Calculated properties

According to AM05, SnCoMn2 (F-43m, #216) (ε_biax = +1% in the (111) plane) (remark: doubtful: the run may have ended in a false, metastable or unconverged electronic or spin state) has a spin polarization near the Fermi level of -59.36 % and a largest on-site spin moment of 3.304 μ_B.

At the DFT (PBEsol) level, Cu5W (R32, #155) (at the lattice parameters of WPt5) shows a spin polarization near the Fermi level of 25.04 % and a largest on-site spin moment of 0.693 μ_B.

According to DFT (LDA), CrAu2O2 (P-3m1, #164) (+1% biaxial (0001) strain at constant perpendicular cell length) has a spin polarization near the Fermi level of 87.42 % and a largest on-site spin moment of 2.522 μ_B.

According to DFT (PBEsol), Co2Sc3Mg (P4/mmm, #123) has a spin polarization near the Fermi level of 9.63 %.

At the BEEF-vdW level, Au3Ag5V2 (Amm2, #38) shows a spin polarization near the Fermi level of 21.35 % and a largest on-site spin moment of 1.988 μ_B.

According to WC, ScCo4Au (F-43m) has a spin polarization near the Fermi level of -80.64 % and a largest on-site spin moment of 1.524 μ_B.

According to DFT (PBEsol), Ga6PdCe (P4/mmm, #123) has a spin polarization near the Fermi level of 35.66 % and a largest on-site spin moment of 0.227 μ_B.

At the HISS level, CoNi7 (Fm-3m) shows a spin polarization near the Fermi level of -38.50 % and a largest on-site spin moment of 2.181 μ_B.

According to HISS, PtPd3Mn4 (P4/mmm, #123) (remark: not the ground state; doubtful) has a spin polarization near the Fermi level of -4.45 %.

According to DFT (r2SCAN), MnPdNi4 (F-43m) (remark: doubtful) has a spin polarization near the Fermi level of -71.07 %, a Hill shear modulus of 86.03 GPa, a polycrystalline Young's modulus (Hill) of 222.9 GPa, a stiffness matrix element C11 of 279.2 GPa, a stiffness matrix element C12 of 132.5 GPa and a stiffness matrix element C44 of 95.69 GPa.

According to rVV10, V4Te7Se (P3m1, #156) has a spin polarization near the Fermi level of 44.50 %, a Hill shear modulus of 15.55 GPa, a polycrystalline Young's modulus (Hill) of 40.60 GPa, a largest on-site spin moment of 1.343 μ_B and an isotropic Poisson ratio (VRH) of 0.305.

At the hybrid DFT (HSE06) level, vanadium digermanide (P6222, #180) (at the lattice parameters of TiGe2) (remark: doubtful) shows a spin polarization near the Fermi level of -99.82 % and a largest on-site spin moment of 1.253 μ_B.

At the DFT (r2SCAN) level, VTl2F6 (Fm-3m, #225) (+1.6% strain along the [111] axis, no transverse cell relaxation) shows a spin polarization near the Fermi level of 100 % and a σ (uniaxial, tension positive) of 0.432 GPa.

According to HISS, Ir7Fe (Fm-3m, #225) (external pressure of 10 GPa) (remark: not the ground state) has a spin polarization near the Fermi level of 2.60 % and a largest on-site spin moment of 3.773 μ_B.

At the DFT (PBEsol) level, VFeSb (P63/mmc) (-1.5% uniaxial strain along [1-100]) (remark: doubtful) shows a spin polarization near the Fermi level of 11.46 % and a largest on-site spin moment of 0.317 μ_B.

At the HSE12 level, Au3RhV4 (I4/mmm, #139) (at the lattice parameters of Ta4RhAu3) shows a spin polarization near the Fermi level of -41.43 % and a largest on-site spin moment of 2.434 μ_B.

At the optB88-vdW level, 2H-vanadium diselenide (P63/mmc, #194) shows a spin polarization near the Fermi level of -43.13 % and a largest on-site spin moment of 0.934 μ_B.

At the HISS level, NiMo (P4/mmm, #123) (at the lattice parameters of MoIr) shows a spin polarization near the Fermi level of 15.15 % and a largest on-site spin moment of 0.930 μ_B.

According to DFT (r2SCAN), Mo3Fe3Ge2 (R32, #155) has a spin polarization near the Fermi level of 5.89 %, a frequency of the highest optical mode at Γ in the computed cell of 304.4 cm^-1 and a largest on-site spin moment of 2.578 μ_B.

At the DFT (r2SCAN) level, Zr3V3C5N (P4/mmm) (remark: doubtful) shows a spin polarization near the Fermi level of 38.42 %.

According to rVV10, ReNb2ZrS8 (P3m1, #156) (ε_biax = +0.8% in the (0001) plane) has a spin polarization near the Fermi level of -8.08 %, a largest on-site spin moment of 0.342 μ_B, a strain-induced change in total energy of 1.746 meV atom⁻¹ and an average in-plane stress (tensile positive) of 1.716 GPa.

At the rev-vdW-DF2 level, AgNi7 (Fm-3m, #225) (at the lattice parameters of Pd7Ag) shows a spin polarization near the Fermi level of -83.25 % and a largest on-site spin moment of 0.736 μ_B.

At the DFT (r2SCAN) level, MgTi2Sn (P4/mmm) (on the lattice of MgSc2Sn) (remark: doubtful) shows a spin polarization near the Fermi level of 49.07 %.

According to DFT (r2SCAN), ReNaCl6 (R-3, #148) has a spin polarization near the Fermi level of 100 % and a largest on-site spin moment of 1.407 μ_B.

According to DFT (PBEsol), CuY2Mg (P4mm, #99) (at the lattice parameters of MgY2Ag) has a spin polarization near the Fermi level of -6.52 %.

At the rVV10 level, GaCu3Ti2 (P4/mmm, #123) shows a spin polarization near the Fermi level of 2.30 % and a largest on-site spin moment of 0.376 μ_B.

According to DFT (PBEsol), Au8CrZr (P4/m, #83) (at the lattice parameters of ZrTiAu8) (remark: doubtful) has a spin polarization near the Fermi level of 42.61 %.

At the DFT (r2SCAN) level, NbTi2 (Fd-3m) shows a spin polarization near the Fermi level of -3.69 %, a largest on-site spin moment of 0.805 μ_B, a direction-averaged Drude plasma frequency of 3.444 eV and a ρ0λ averaged over transport directions of 12.57 10⁻¹⁶ Ω m².

At the DFT (LDA) level, Ni4RuTa (F-43m, #216) shows a spin polarization near the Fermi level of -2.14 % and a largest on-site spin moment of 0.254 μ_B.

According to DFT (PBEsol), Cu2Sb-type manganese aluminum germanide (+2% strain along the [001] axis, no transverse cell relaxation) (remark: doubtful: two programs disagree under PBEsol) has a spin polarization near the Fermi level of -26.09 % and a σ (uniaxial, tension positive) of 4.791 GPa.

According to DFT (PBEsol), CuCaF6 (R-3, #148) (ε_biax = +0.8% in the (0001) plane) has a spin polarization near the Fermi level of 99.98 %, a largest on-site spin moment of 0.518 μ_B, a strain-induced change in total energy of 0.155 meV atom⁻¹ and an average in-plane stress (tensile positive) of 0.162 GPa.

At the LAK level, FePdPt2 (P4/mmm) (+1.5% uniaxial strain along [110], other dimensions held) (remark: doubtful) shows a spin polarization near the Fermi level of -54.53 %.